First-principles data

nickel (Fm-3m), adsorbed S* on the (111) facet, unreconstructed, with the B step (close-packed, with a triangular microfacet), on the vicinal (332) surface with terraces 11.3 Å wide, one S per 7.3 Å of step, with S at the step, bonded to 1 Ni of the step's foot, 2 Ni of the step's edge and 2 Ni of the terrace by RPBE on rescaled PBEsol geometries (remark: not checked against measurements) => relative energy ΔE with respect to the most favorable terrace site -0.24 eV
molybdenum (Im-3m), adsorbed F* on the (110) facet, unreconstructed, with the step along [1-11], on the vicinal (5 4 -1) surface with terraces 11.5 Å wide, one F per 8.1 Å of step, with F in the terrace's middle, bonded to 2 Mo of the terrace by DFT (PBEsol) (remark: not checked against measurements) => relative energy ΔE with respect to the most favorable terrace site 0.04 eV
copper (Fm-3m), adsorbed H* on the (111) facet, unreconstructed, with the A step (close-packed, with a square microfacet), on the vicinal (557) surface with terraces 12.4 Å wide, one H per 7.6 Å of step, with H at the step, in an hcp hollow, bonded to 2 Cu of the terrace and 1 Cu of the step's foot by DFT (PBEsol) (remark: not checked against measurements) => relative energy ΔE with respect to the most favorable terrace site 0.05 eV
Ag (Fm-3m), adsorbed atomic S on the (111) surface, unreconstructed, with the A step (close-packed, with a square microfacet), on the vicinal (557) surface with terraces 14.1 Å wide, one S per 8.6 Å of step, with S at the step, bonded to 2 Ag of the step's edge and 2 Ag of the step's foot by RPBE on rescaled PBEsol geometries (remark: not checked against measurements; sensitive to the k-mesh) => relative energy ΔE with respect to the most favorable terrace site -0.16 eV